amorphous-phase HfO2, θ(F) = 6.7 nm⁻², ligand transfer F* + Al(CH3)3 → CH3* + AlF(CH3)2, which hands CH3 to a top Hf atom (originally bonded to 5 F and 1 O), A = 1.19 nm² per surface cell by rev-vdW-DF2//r2SCAN+rVV10 (remark: not checked against measurements; one patch of a glass that a learned potential made; the surface is metastable, as it has a lower form) → energy of the most strongly bound state found (relative to the separated reactants) -1.85 eV, reaction energy (from the most strongly bound state found to the separated products) 2.02 eV
LaF3(0001) surface, ligand transfer F* + BCl3 → Cl* + BFCl2, which hands Cl to a top La atom (originally bonded to 9 F; already with 2 Cl in place of as many F), A = 1.33 nm² per surface cell by rev-vdW-DF2//r2SCAN+rVV10 (remark: not checked against measurements) → energy of the most strongly bound state found (relative to the separated reactants) -1.59 eV